Formula, System, Method, Remark, Result
HF attack on a Sc(OH)2(H2O)-OSc(OH)2(H2O) cluster representing Sc2O3 with Sc–O bond rupture in aqueous medium, "3 additional explicit waters, etchant concentration 1 mol/L, via initial coordination of the entering group to the metal", ωB97M-V/C-PCM//B3LYP-D4, "this method missed its lab check; includes the metal's uptake of water; the metal may hold too few waters; forms with a further bridge, which can be much lower, were left out", free energy of the pre-reaction complex with respect to the isolated reactants at 25 °C -114.7 kJ mol⁻¹; Gibbs free energy of the first transition state (Sc-F bond formation) relative to the separated reactants at 25 °C -91.8 kJ mol⁻¹; Gibbs energy with respect to the infinitely separated reactants of the intermediate with the bond intact and a new group other than water coordinated to the metal at 25 °C -151.6 kJ mol⁻¹; ΔG‡(TS2) with respect to the separated reactants for Sc–O bond scission at 25 °C -113.3 kJ mol⁻¹
Si-Si oxidation in the Si(SiH3)F2-SiH3 silicon cluster model by H2O2(aq), "oxidation in a single concerted step, etchant 1 M, no additional explicit water", PBE0-D3(BJ)/SMD//B3LYP-D4, this method missed its lab check, free energy of the pre-reaction complex with respect to the isolated reactants at 25 °C 26.7 kJ mol⁻¹; Gibbs free energy change from the separated reactants to the product complex at 25 °C -506.3 kJ mol⁻¹
HCl attack on a MoO2(OH)-OMoO2OH cluster representing MoO3 with Mo–O bond rupture in aqueous medium, "1 M pre-complexed etchant, +3 explicit H2O, new metal-ligand bond forms first", ωB97M-V/C-PCM//B3LYP-D4, "this method missed its lab check; includes the metal's uptake of water; the metal may hold too few waters; forms with a further bridge, which can be much lower, were left out", free energy of the pre-reaction complex with respect to the isolated reactants at 25 °C -13.8 kJ mol⁻¹; Gibbs free energy of the first transition state (Mo-Cl bond formation) relative to the separated reactants at 25 °C -14.0 kJ mol⁻¹; Gibbs energy with respect to the infinitely separated reactants of the intermediate with the bond intact and a new group other than water coordinated to the metal at 25 °C -41.4 kJ mol⁻¹; free energy of the second transition state (Mo–O bond breaking and hydrogen transfer) with respect to the isolated reactants at 25 °C -10.8 kJ mol⁻¹; Gibbs free energy change from the separated reactants to the product complex at 25 °C -21.1 kJ mol⁻¹
Si-N bond-breaking reaction in wet etching of silicon nitride by aqueous H3PO4 plus H3O⁺ (cluster model Si(OH)3-NHSiH3), "with 3 extra water molecules treated explicitly, 1 mol L⁻¹ preassembled etchant, via an associative pathway", ωB97M-V/SMD//B3LYP-D4, this method missed its lab check, "free energy of the pre-reaction complex with respect to the isolated reactants at 25 °C 15.5 kJ mol⁻¹; Gibbs free energy of the first transition state (Si-O bond formation) relative to the separated reactants at 25 °C 40.2 kJ mol⁻¹; ΔG(INT) vs. separated reactants (adduct, 25 °C) 4.8 kJ mol⁻¹; ΔG‡(TS2) with respect to the separated reactants for Si–N bond scission at 25 °C 17.9 kJ mol⁻¹; Gibbs free energy change from the separated reactants to the product complex at 25 °C -42.9 kJ mol⁻¹"
"the aqueous oxidation of the Si-H bond of SiH-H on an edge of a ten-atom cage cut from silicon and capped with H, as on a (100) face (a cluster model of silicon) by H2O2 with HCl", "3 further explicit waters, etchant at 1 mol/L, its parts already together, one-step oxidation", LC-ωPBE-D3(BJ)/SMD//B3LYP-D4, this method missed its lab check, "free energy of the pre-reaction complex with respect to the isolated reactants at 25 °C 24.1 kJ mol⁻¹; ΔG‡ relative to separated reactants for Si-O bond formation, H-O bond formation, Si-H bond breaking, O-O bond breaking and H transfer, 25 °C 160.8 kJ mol⁻¹; Gibbs free energy change from the separated reactants to the product complex at 25 °C -401.1 kJ mol⁻¹"
"oxidation of the Si-Si bond of SiHF-Si by peracetic acid with HF in water, on an edge of a ten-atom silicon cage capped with H as on a (100) face (cluster model)", "nonconcerted oxidation, 3 additional explicit H₂O, 1 M preformed etchant complex", ωB97M-V/SMD//B3LYP-D4, this method missed its lab check, "free energy of the pre-reaction complex with respect to the isolated reactants at 25 °C 15.5 kJ mol⁻¹; ΔG(INT) vs. separated reactants (adduct, 25 °C) 44.8 kJ mol⁻¹; second transition-state free energy at 25 °C for silicon–oxygen bond formation with hydrogen transfer and cleavage of the Si–Si and O–O bonds, referenced to infinitely separated reactants 71.7 kJ mol⁻¹; Gibbs free energy change from the separated reactants to the product complex at 25 °C -488.9 kJ mol⁻¹"
the aqueous cleavage of the Sc-N bond of Sc(OH)2(H2O)-NHSc(OH)2(H2O) (a cluster model of ScN) by H2O2 (keeping its O-O bond), "3 further explicit waters, etchant at 1 mol/L, a path on which the metal first binds the new group", ωB97M-V/C-PCM//B3LYP-D4, "this method missed its lab check; includes the metal's uptake of water; the metal may hold too few waters; forms with a further bridge, which can be much lower, were left out", free energy of the pre-reaction complex with respect to the isolated reactants at 25 °C -89.4 kJ mol⁻¹; ΔG at 25 °C from the separated reactants to the first transition state (Sc–O bond formation with hydrogen transfer) -58.4 kJ mol⁻¹; Gibbs energy with respect to the infinitely separated reactants of the intermediate with the bond intact and a new group other than water coordinated to the metal at 25 °C -113.2 kJ mol⁻¹; free energy of the second transition state (Sc–N bond breaking and hydrogen transfer) with respect to the isolated reactants at 25 °C -56.7 kJ mol⁻¹; Gibbs free energy change from the separated reactants to the product complex at 25 °C -166.2 kJ mol⁻¹
the aqueous cleavage of the Ge-N bond of GeF3-NH2 (a cluster model of the oxidised surface of a nitride of Ge) by acid hydrolysis with H3O⁺, "3 further explicit waters, etchant at 1 mol/L, associative path", LC-ωPBE-D3(BJ)/SMD//B3LYP-D4, this method missed its lab check, "free energy of the pre-reaction complex with respect to the isolated reactants at 25 °C 37.0 kJ mol⁻¹; Gibbs free energy of the first transition state (Ge-O bond formation) relative to the separated reactants at 25 °C 39.0 kJ mol⁻¹; free energy of intermediate 1 (adduct) at 25 °C with respect to the separated reactants 17.9 kJ mol⁻¹; Gibbs free energy change from the separated reactants to the second intermediate, an adduct, at 25 °C -25.0 kJ mol⁻¹; Gibbs free energy of TS3 (Ge-O bond formation) relative to the separated reactants at 25 °C -11.2 kJ mol⁻¹; Gibbs free energy of the third intermediate (adduct) relative to the separated reactants at 25 °C -64.1 kJ mol⁻¹"
silicon–carbon bond cleavage by the F⁻ ion in water for SiC or SiCO modeled as the cluster SiF3-CH2Si(OH)3, "with 3 extra explicit water molecules and 1 M etchant, via an associative route", r²SCAN-D4/SMD//B3LYP-D4, this method missed its lab check, "free energy of the pre-reaction complex with respect to the isolated reactants at 25 °C 4.9 kJ mol⁻¹; ΔG at 25 °C from the separated reactants to the first transition state (Si–O bond formation with hydrogen transfer) 31.7 kJ mol⁻¹; free energy of intermediate 1 (adduct) at 25 °C with respect to the separated reactants -0.3 kJ mol⁻¹; G(TS2) − G(separated reactants) at 25 °C (TS2: Si–F formation + 3 H transfers) 49.4 kJ mol⁻¹; Gibbs free energy change from the separated reactants to the second intermediate, an adduct, at 25 °C 6.5 kJ mol⁻¹; relative Gibbs free energy G_rel of TS3 versus separated reactants, Si-C bond breaking and H transfer, 25 °C 83.1 kJ mol⁻¹"
hydrolysis of Si(CH3)2(NH2)–NHSiH3 (a cluster mimicking SiCN) at the Si–N bond promoted by NH3(aq), "with 3 extra explicit water molecules and 1 M etchant, via an associative route", ωB97M-V/C-PCM//B3LYP-D4, this method missed its lab check, "free energy of the pre-reaction complex with respect to the isolated reactants at 25 °C 32.3 kJ mol⁻¹; ΔG at 25 °C from the separated reactants to the first transition state (Si–O bond formation with hydrogen transfer) 102.4 kJ mol⁻¹; ΔG(INT) vs. separated reactants (adduct, 25 °C) 21.7 kJ mol⁻¹; Gibbs free energy of TS2 (Si–N bond cleavage with 2 H transfers) relative to the separated reactants at 25 °C 67.4 kJ mol⁻¹; Gibbs free energy change from the separated reactants to the product complex at 25 °C -1.9 kJ mol⁻¹"
"ScCl2(H2O)–NHSc(OH)2(H2O) + H3O⁺(aq) (Sc–N acid hydrolysis, ScN cluster model)", "3 extra explicit H2O, [etchant] = 1 M, hydrolysis pathway", ωB97M-V/SMD//B3LYP-D4, "this method missed its lab check; includes the metal's uptake of water; the metal may hold too few waters; forms with a further bridge, which can be much lower, were left out", "free energy of the pre-reaction complex with respect to the isolated reactants at 25 °C -141.4 kJ mol⁻¹; Gibbs energy of the transition state relative to the separated reactants (Sc-N breaks and 2 H transfers, 25 °C) -74.1 kJ/mol; Gibbs free energy change from the separated reactants to the product complex at 25 °C -179.0 kJ mol⁻¹"
B-O hydrolysis step in the dissolution of borosilicate glass by liquid water (cluster model B(OH)2-OSi(OH)3), "extra explicit H2O: 2, medium: pure water, mechanism: associative", DLPNO-CCSD(T)/CBS//B3LYP-D4 plus ωB97M-V/SMD solvation, this method missed its lab check, "free energy of the pre-reaction complex with respect to the isolated reactants at 25 °C 13.7 kJ mol⁻¹; Gibbs free energy of the first transition state (B-O bond formation) relative to the separated reactants at 25 °C 48.1 kJ mol⁻¹; free energy of intermediate 1 (adduct) at 25 °C with respect to the separated reactants 47.1 kJ mol⁻¹; free energy of the second transition state (3 hydrogen transfers) with respect to the isolated reactants at 25 °C 83.5 kJ mol⁻¹; Gibbs free energy change from the separated reactants to the second intermediate, an adduct, at 25 °C 66.1 kJ mol⁻¹; Gibbs free energy of the third intermediate (adduct) relative to the separated reactants at 25 °C 83.3 kJ mol⁻¹"
"aqueous cleavage of the Ge-Si bond of Ge(OH)2-Si on an edge of a ten-atom cage cut from silicon and capped with H, as on a (100) face, with Si elsewhere (a cluster model of SiGe) by HF2⁻", "with 3 extra explicit water molecules and 1 M etchant, via an associative route", PBE0-D3(BJ)/SMD//B3LYP-D4, this method missed its lab check, "free energy of the pre-reaction complex with respect to the isolated reactants at 25 °C 15.5 kJ mol⁻¹; Gibbs free energy of the first transition state (Ge-F bond formation) relative to the separated reactants at 25 °C 52.7 kJ mol⁻¹; free energy of intermediate 1 (adduct) at 25 °C with respect to the separated reactants 42.5 kJ mol⁻¹; ΔG‡(TS2) with respect to the separated reactants for Ge–Si bond scission at 25 °C 107.9 kJ mol⁻¹; ΔG(IM2) relative to isolated reactants (bond cleaved, new group on central atom, T = 25 °C) 101.2 kJ mol⁻¹; free energy of the third transition state (3 hydrogen transfers) relative to the isolated reactants at 25 °C 116.2 kJ mol⁻¹"
the aqueous cleavage of the Si-H bond of Si(SiH3)2F-H (a cluster model of silicon) by acid hydrolysis with H3O⁺, "3 further explicit waters, etchant at 1 mol/L, associative path", DLPNO-CCSD(T)/CBS//B3LYP-D4 plus ωB97M-V/SMD solvation, "this method missed its lab check; probably too high, as the hydronium must stay beside the bond", "free energy of the pre-reaction complex with respect to the isolated reactants at 25 °C 40.7 kJ mol⁻¹; ΔG(INT) vs. separated reactants (adduct, 25 °C) 69.8 kJ mol⁻¹; Gibbs free energy of TS2 (Si–H cleavage and 2 H transfers) relative to the separated reactants at 25 °C 120.0 kJ mol⁻¹; Gibbs free energy change from the separated reactants to the product complex at 25 °C -31.3 kJ mol⁻¹"
"HF cleavage of Si-C in Si(OH)3-CF3(aq), a cluster model of a low-κ film as made or after plasma", "with 3 extra explicit water molecules and 1 M etchant, via an associative route", ωB97M-V/SMD//B3LYP-D4, this method missed its lab check, "free energy of the pre-reaction complex with respect to the isolated reactants at 25 °C 15.8 kJ mol⁻¹; free energy of TS1 with respect to the isolated reactants at 25 °C (Si–F formation with 2 H transfers) 30.8 kJ mol⁻¹; ΔG(INT) vs. separated reactants (adduct, 25 °C) -1.6 kJ mol⁻¹; relative Gibbs energy of TS2 at 25 °C (Si-C cleavage and 3 H transfers, separated reactants = 0) 77.3 kJ mol⁻¹; Gibbs free energy change from the separated reactants to the product complex at 25 °C -126.0 kJ mol⁻¹"
wet-etch step in which aqueous F⁻ breaks the Si-N bond of the SiCN cluster model SiF3-NHCH3, "with 3 extra explicit water molecules and 1 M etchant, via an associative route", DLPNO-CCSD(T)/CBS//B3LYP-D4 plus ωB97M-V/SMD solvation, this method missed its lab check, "free energy of the pre-reaction complex with respect to the isolated reactants at 25 °C 26.4 kJ mol⁻¹; free energy of intermediate 1 (adduct) at 25 °C with respect to the separated reactants -24.4 kJ mol⁻¹; Gibbs free energy change from the separated reactants to the second intermediate, an adduct, at 25 °C 21.9 kJ mol⁻¹; Gibbs free energy of the third intermediate (adduct) relative to the separated reactants at 25 °C -75.5 kJ mol⁻¹; relative Gibbs energy of TS4 (Si-N bond breaking, 25 °C, separated reactants set to zero) -33.9 kJ mol⁻¹; Gibbs free energy change from the separated reactants to the product complex at 25 °C -64.6 kJ mol⁻¹"
attack of aqueous HF on SiH(GeH3)(OH)–H (molecular model of SiGe) with Si–H bond rupture, "with 3 extra explicit water molecules and 1 M etchant, via an associative route", r²SCAN-D4/SMD//B3LYP-D4, this method missed its lab check, "free energy of the pre-reaction complex with respect to the isolated reactants at 25 °C 18.2 kJ mol⁻¹; ΔG(INT) vs. separated reactants (adduct, 25 °C) 49.5 kJ mol⁻¹; ΔG(TS2, Si–H cleavage + H transfer) vs. separated reactants at 25 °C 49.3 kJ mol⁻¹; Gibbs free energy change from the separated reactants to the product complex at 25 °C -73.7 kJ mol⁻¹"
the aqueous cleavage of the Si-O bond of Si(OH)2F-OSi(OH)3 (a cluster model of SiO2) by HF2⁻ with NH4⁺, "3 further explicit waters, etchant at 1 mol/L, its parts already together, associative path", r²SCAN-D4/SMD//B3LYP-D4, this method missed its lab check, free energy of the pre-reaction complex with respect to the isolated reactants at 25 °C -5.5 kJ mol⁻¹
reaction of the OH⁻ anion with GeH2(SiH3)–SiH3 (model compound for SiGe) that cleaves the Ge–Si linkage in water, "reactants plus 2 explicit H2O, etchant conc. 1 M, direct non-adduct route", DLPNO-CCSD(T)/CBS//B3LYP-D4 plus ωB97M-V/SMD solvation, this method missed its lab check, "free energy of the pre-reaction complex with respect to the isolated reactants at 25 °C 29.3 kJ mol⁻¹; Gibbs free energy change from the isolated reactants to the first transition state, where the germanium–oxygen bond forms and the germanium–silicon bond breaks, at 25 °C 113.6 kJ mol⁻¹; Gibbs free energy of the intermediate (bond cleaved, new group on the central atom) relative to the separated reactants at 25 °C 101.9 kJ mol⁻¹; free energy of the hydrogen-transfer transition state TS2 with respect to the isolated reactants at 25 °C 109.3 kJ mol⁻¹; Gibbs free energy change from the separated reactants to the product complex at 25 °C 29.4 kJ mol⁻¹"
aqueous cleavage of the Si-O bond of Si(OSi(OH)3)F2-OSi(OH)3 (a cluster model of SiO2) by H3PO4, "with 3 extra explicit water molecules and 1 M etchant, via an associative route", ωB97M-V/C-PCM//B3LYP-D4, this method missed its lab check, "free energy of the pre-reaction complex with respect to the isolated reactants at 25 °C 7.6 kJ mol⁻¹; ΔG(INT) vs. separated reactants (adduct, 25 °C) 9.2 kJ mol⁻¹"
Si-C bond breaking by H3PO4 in the water-solvated Si(OH)F2-CH3 cluster model of a low-permittivity organosilicate, "with 3 extra explicit water molecules and 1 M etchant, via an associative route", ωB97M-V/SMD//B3LYP-D4, this method missed its lab check, "free energy of the pre-reaction complex with respect to the isolated reactants at 25 °C 21.4 kJ mol⁻¹; Gibbs free energy of the first transition state (Si-O bond formation) relative to the separated reactants at 25 °C 44.8 kJ mol⁻¹; ΔG(INT) vs. separated reactants (adduct, 25 °C) 40.7 kJ mol⁻¹; relative Gibbs energy of TS2 at 25 °C (Si-C cleavage and 2 H transfers, separated reactants = 0) 166.0 kJ mol⁻¹; Gibbs free energy change from the separated reactants to the product complex at 25 °C -48.0 kJ mol⁻¹"
"aqueous cleavage of the Si-Si bond of SiHF-Si on an edge of a ten-atom cage cut from silicon and capped with H, as on a (100) face (a cluster model of silicon) by acid hydrolysis with H3O⁺", "with 3 extra explicit water molecules and 1 M etchant, via an associative route", r²SCAN-D4/SMD//B3LYP-D4, "this method missed its lab check; probably too high, as the hydronium must stay beside the bond", "free energy of the pre-reaction complex with respect to the isolated reactants at 25 °C 35.7 kJ mol⁻¹; free energy of TS1 with respect to the isolated reactants at 25 °C (Si–O formation with 2 H transfers) 127.0 kJ mol⁻¹; ΔG(INT) vs. separated reactants (adduct, 25 °C) 112.6 kJ mol⁻¹; ΔG(TS2) vs. separated reactants (Si–Si cleavage, 2 H transfers, 25 °C) 148.1 kJ mol⁻¹; Gibbs free energy change from the separated reactants to the product complex at 25 °C -26.8 kJ mol⁻¹"
aqueous cleavage of the Si-O bond of Si(C(CH3)3)(CH3)2-OSiH3 (a cluster model of a silylated oxide or low-k film) by water, "direct reaction in pure water with 3 more waters included explicitly, no intermediate adduct", ωB97M-V/C-PCM//B3LYP-D4, this method missed its lab check, free energy of the pre-reaction complex with respect to the isolated reactants at 25 °C 26.1 kJ mol⁻¹; activation free energy with respect to the isolated reactants at 25 °C (Si–O scission with new Si–O bond formation and 4 H transfers) 172.8 kJ mol⁻¹; Gibbs free energy change from the separated reactants to the product complex at 25 °C 30.8 kJ mol⁻¹
cleavage of the Si–H bond in Si(SiH3)3-H (Si cluster model) by aqueous HF2⁻, "+1 explicit H2O, [etchant] = 1 M, associative route", ωB97M-V/SMD//B3LYP-D4, "this method missed its lab check; with so few waters the separated reactants lie too high, so the etchant seems too reactive", "free energy of the pre-reaction complex with respect to the isolated reactants at 25 °C 32.1 kJ mol⁻¹; Gibbs free energy of the first transition state (Si-F bond formation) relative to the separated reactants at 25 °C 68.2 kJ mol⁻¹; ΔG(INT) vs. separated reactants (adduct, 25 °C) 63.1 kJ mol⁻¹; Gibbs free energy change from the separated reactants to the product complex at 25 °C -37.6 kJ mol⁻¹"